Simulation summary

| Compound | Case | Method | Remark | Energy referenced to the polar state [meV per 4-atom cell] |
|---|---|---|---|---|
| single layer of SnS-type SnS | in a form with the polar displacement turned along the zigzag axis, on the polar form's lattice | LDA | not checked against measurements | 0.73 |